DFT results

r2SCAN meta-GGA predicts that tetragonal LaIrSiH [P4/nmm] has a ρ_calc of 8.85 g/cc, an E_hull (compound itself excluded from the hull) of -20 meV per atom, an E_coh of 5.51 eV/atom and a D(E_F) of 0.39 per eV per atom.

r²SCAN+rVV10 gives trigonal Sr₂Ni₅Si₃ [P-3m1] a ρ_calc of 5.54 g/cc, an E_hull (compound itself excluded from the hull) of 24 meV per atom, an E_coh of 4.81 eV/atom and a D(E_F) of 0.50 per eV per atom.

r2SCAN meta-GGA predicts that orthorhombic TiTaB₄ [Immm] has an enthalpy of formation of -0.9 eV/atom.

Measurements on TlCl (CsCl structure, Pm-3m) find a smallest direct gap of 3.41 eV (4.2 K, X6+ to X6-). r2SCAN meta-GGA predicts that TlCl [Cmcm] has a smallest direct gap of the r2SCAN band structure underlying the model of 2.82 eV.

r2SCAN meta-GGA predicts that orthorhombic Nb₆Cu₄Ga₃ [P2₁2₁2₁] has a v_F (rms) of 1.18 10⁵ m/s.

GGA-PBEsol gives trigonal BaTaNbO₆ [P3c1] a PBEsol orientation-averaged coefficient of linear thermal expansion α at 300 K in the full quasiharmonic approximation of 5.1 ppm/K, a PBEsol percentage of the other modes' thermal expansion cancelled at 300 K by phonons that stiffen on expansion of 29 % and an isochoric thermal pressure coefficient γ_V (PBEsol, 300 to 1000 K) of 1.43 MPa/K.

r2SCAN meta-GGA predicts that half-Heusler MgPtSb has a ρ_calc of 9.09 g/cc, an E_hull (compound itself excluded from the hull) of -101 meV per atom, an E_coh of 4.10 eV/atom and a D(E_F) of 0.40 per eV per atom.

r2SCAN meta-GGA gives orthorhombic CdPdIr₂O₆ [Cmmm] a flat-surface solar absorptance of 69 % and a luminous transmittance in daylight (200 nm film) of 3 %.

phonons alone in r²SCAN, at 300 K predicts that hexagonal Zr₂GaN [P6₃/mmc] has an electron mean free path λ at 300 K (r2SCAN) of 6.6 nm.

r²SCAN+rVV10 gives orthorhombic LiAgO₂ [Pnma] a volume per atom of 12 Å3/atom.

r2SCAN meta-GGA predicts that BaMn2N2 [I4/mmm] has an enthalpy of formation of -0.7 eV/atom.

r2SCAN meta-GGA gives rhombohedral TiCrRu₂As₂ [R3m] a ρ_calc of 7.80 g/cc and an E_coh of 4.79 eV/atom.

r2SCAN meta-GGA predicts that tetragonal LiV₂TcO₉ [P4/n] has a net spin moment of 0.0 μB per atom.

r2SCAN meta-GGA gives Hf2TaN4 [I4/mmm] a minimum principal-axis plasma energy ħω_p,min of 3.66 eV, a flat-surface solar absorptance of 58 %, a plasmonic quality factor −ε_1/ε_2 at 633 nm of 0.00, a reflectance at 633 nm of 24 % and a luminous transmittance in daylight (10 nm film) of 52 %.

GGA-PBEsol predicts that tetragonal LaZn₂Sn₂ [I4/mmm] has a min ω_opt(Γ) of 67 cm⁻¹, a highest Γ-point phonon frequency without LO–TO splitting of 247 cm⁻¹ and an in-phase vibration frequency of La and its periodic replicas of 69 cm⁻¹.

a calculation of effective masses (r²SCAN on HSE06's structure, without spin-orbit coupling) gives monoclinic Sr₂ZnTeO₆ [C2/m] an average hole effective mass of 1.95 m₀, an electron density-of-states effective mass of 0.37 m₀, an electron effective mass in the lightest direction of 0.34 m₀, a m*_e along the heaviest axis of 0.40 m₀, an energy separation to the next conduction band at the CBM of 3.94 eV and a hole DOS mass of 5.59 m₀.

r2SCAN meta-GGA gives cubic Li₂CaGe [Fm-3m] a volume per atom of 18 Å3/atom.

r2SCAN meta-GGA gives trigonal Rb₂W₃O₉(TeO₃) [P31c] a net spin moment of 0.0 μB per atom.

a learned potential, Reuss's bound at 300 K, on a structure that the potential relaxed and DFT didn't gives orthorhombic MoFe₂B [Cmcm] a Reuss bulk modulus at 300 K from a machine-learning interatomic potential of 225.7 GPa.

r²SCAN+rVV10 with independent particles and r²SCAN+rVV10's gap, at long wavelengths predicts that orthorhombic BiSeBr [Pmn2₁] has an IPA birefringence Δn(0) in the static limit of 0.303 and a static refractive index in the independent-particle approximation of 3.14.

HSE06 hybrid DFT gives MgWP2 [R-3m] a computed E_g of 0.3 eV.

r2SCAN meta-GGA predicts that tetragonal Sr₂MgWN₄ [I-4] has a computed Kane energy E_P of the lowest direct interband transition of 0.81 eV.

r2SCAN meta-GGA gives tetragonal PtAu₂Al₆ [I4/mmm] a minimum principal-axis plasma energy ħω_p,min of 7.49 eV, a flat-surface solar absorptance of 23 %, a plasmonic quality factor −ε_1/ε_2 at 633 nm of 4.04, a reflectance at 633 nm of 88 %, a luminous transmittance in daylight (10 nm film) of 70 % and a ΔR between polarizations at 633 nm of 1 points.

DD-r²SCANH with spin-orbit coupling gives orthorhombic Na₂SiAs₂ [Ibam] a computed E_g of 1.6 eV.